Calculated properties

| Compound | Symmetry | System | Theory | Remark | Result |
|---|---|---|---|---|---|
| monoclinic Cd$_{4}$SnGeO$_{8}$ | C2/m, monoclinic | +1% biaxial strain in the (010) plane | r2SCAN+D3(BJ) | - | energy relative to the unstrained cell 1.687 meV/atom; mean in-plane stress, positive in tension 2.059 GPa |
| AlSiCN | P3m1 | -2.4% uniaxial strain along [11-20] | DFT-PBEsol | - | energy relative to the unstrained cell 7.878 meV/atom; uniaxial stress, positive in tension -10.13 GPa |
| rhombohedral CaBi$_{2}$HfO$_{6}$ | R3, rhombohedral | -1.2% biaxial strain in the (0001) plane | DFT-r2SCAN | - | energy relative to the unstrained cell 2.950 meV/atom; mean in-plane stress, positive in tension -2.681 GPa |
| α-HgS | - | -4.5% biaxial strain in the (10-10) plane, other dimensions held | MACE-MPA-0+D3(BJ) (machine-learned potential) | - | energy relative to the unstrained cell 25.78 meV/atom; mean in-plane stress, positive in tension -4.435 GPa |
| rhombohedral HgZn$_{3}$Se$_{2}$Te$_{2}$ | R3m, rhombohedral | +2% uniaxial strain along [1-100] | DFT-r2SCAN | - | energy relative to the unstrained cell 1.946 meV/atom; uniaxial stress, positive in tension 1.149 GPa |
| zinc-blende GaSb | F-43m | +4.5% shear strain between [110] and [001] | BLYP | - | energy relative to the unstrained cell 6.355 meV/atom; shear stress 1.396 GPa |
| orthorhombic Mg$_{2}$SiO$_{4}$ | Cmc2$_{1}$, orthorhombic | +2.4% biaxial strain in the (001) plane, other dimensions held | SevenNet-l3i5 (machine-learned potential) | - | energy relative to the unstrained cell 10.95 meV/atom; mean in-plane stress, positive in tension 7.494 GPa |
| BeGeN2 | I-42d | +1.6% biaxial strain in the (100) plane | PET-MAD-S 1.6 (machine-learned potential) | - | energy relative to the unstrained cell 5.192 meV/atom; mean in-plane stress, positive in tension 5.479 GPa |
| rhombohedral ordered CdS$_{0.5}$Se$_{0.5}$ | R3m, rhombohedral | +3% biaxial strain in the (0001) plane | PET-OMat-S (machine-learned potential) | - | energy relative to the unstrained cell 12.87 meV/atom; mean in-plane stress, positive in tension 2.401 GPa |
| double perovskite Sr$_{2}$AlTaO$_{6}$ | - | +2% biaxial strain in the (110) plane | optB88-vdW | - | energy relative to the unstrained cell 10.80 meV/atom; mean in-plane stress, positive in tension 6.981 GPa |
| monoclinic Ba$_{2}$CaNbO$_{6}$ | C2/m, monoclinic | -3% uniaxial strain along [100] | PET-MAD-S 1.6 (machine-learned potential) | - | energy relative to the unstrained cell 6.418 meV/atom; uniaxial stress, positive in tension -4.478 GPa |
| monoclinic AgP$_{2}$ | P2$_{1}$/c, monoclinic | +1% biaxial strain in the (100) plane | PET-OMat-S (machine-learned potential) | - | energy relative to the unstrained cell 1.276 meV/atom; mean in-plane stress, positive in tension 1.008 GPa |
| hexagonal MgMoN$_{2}$ | P6$_{3}$/mmc, hexagonal | +0.8% uniaxial strain along [11-20] | DFT-r2SCAN | - | energy relative to the unstrained cell 0.937 meV/atom; uniaxial stress, positive in tension 4.080 GPa |
| orthorhombic BaTiO$_{3}$ | - | +1.5% shear strain between [010] and [001] | DFT-PBEsol | - | energy relative to the unstrained cell 0.200 meV/atom; shear stress 0.354 GPa |
| B2 VRu | Pm-3m, cubic | +3% uniaxial strain along [111] | PET-OMAD-S (machine-learned potential) | - | energy relative to the unstrained cell 8.869 meV/atom; uniaxial stress, positive in tension 7.140 GPa |
| monoclinic LaAuSe$_{2}$ | C2/m, monoclinic | -3% biaxial strain in the (001) plane, other dimensions held | SevenNet-0 (machine-learned potential) | - | energy relative to the unstrained cell 14.51 meV/atom; mean in-plane stress, positive in tension -2.656 GPa |
| Pb2SnS2Te | P-3m1 | -1.2% uniaxial strain along [0001] | DFT-r2SCAN | - | energy relative to the unstrained cell 0.644 meV/atom; uniaxial stress, positive in tension -0.576 GPa |
| trigonal TlSiS$_{3}$ | P-31m, trigonal | +1% biaxial strain in the (0001) plane | r2SCAN+D3(BJ) | - | energy relative to the unstrained cell 1.850 meV/atom; mean in-plane stress, positive in tension 1.284 GPa |
| O1-NiO2 | P-3m1 | -0.8% uniaxial strain along [1-100] | rVV10 | doubtful: it relaxed to a cell whose proportions differ from the given one's by over 8% | energy relative to the unstrained cell 0.636 meV/atom; uniaxial stress, positive in tension -2.424 GPa |
| triclinic Ge$_{4}$RuP$_{4}$ | P1, triclinic | +1.5% biaxial strain in the (001) plane | PET-MAD-S 1.6 (machine-learned potential) | - | energy relative to the unstrained cell 4.869 meV/atom; mean in-plane stress, positive in tension 2.789 GPa |
| trigonal InGa$_{2}$N$_{3}$ | P3m1, trigonal | -1.2% biaxial strain in the (0001) plane | DFT-r2SCAN | - | energy relative to the unstrained cell 4.464 meV/atom; mean in-plane stress, positive in tension -4.533 GPa |
| In5NP4 | R3m | +3% uniaxial strain along [0001], other dimensions held | SevenNet-0 (machine-learned potential) | - | energy relative to the unstrained cell 6.650 meV/atom; uniaxial stress, positive in tension 2.852 GPa |
| trigonal ZrCo$_{2}$P$_{2}$ | P-3m1, trigonal | +2% uniaxial strain along [11-20] | MACE-MPA-0 (machine-learned potential) | - | energy relative to the unstrained cell 2.711 meV/atom; uniaxial stress, positive in tension 3.160 GPa |
| LaAgOSe | P4/nmm | -2% uniaxial strain along [001] | vdW-DF2 | doubtful: the cell isn't fully relaxed | energy relative to the unstrained cell 1.724 meV/atom; uniaxial stress, positive in tension -1.049 GPa |